Simulation summary

When zinc on the nickel site (Zn_Ni) in IrCo₂NiAl₄ in P4/mmm, no. 123 (on 1 of 4 sublattice sites) is calculated with LDA (remark: doubtful: it includes the strain energy of another functional's geometry), the ΔE_sub is 1.48 eV.
We ran MACE-MPA-0 (machine-learned potential) on hydrogen on the oxygen site (H_O) in In₂CO in P3m1, no. 156 (on 1 of 9 sublattice sites) and found that its ΔE_sub is 3.51 eV.
We ran PET-OMat-S+D3(BJ) (machine-learned potential) on lead on the aluminum site (Pb_Al) in Sc₂GaAlO₆ in R3, no. 146 (on 1 of 4 sublattice sites) and found that its ΔE_sub is 6.95 eV.
We ran GGA-PBEsol on Hg substituting for La in AuLaO2 in P63/mmc (1 in 8) and found that its ΔE_sub is 9.29 eV.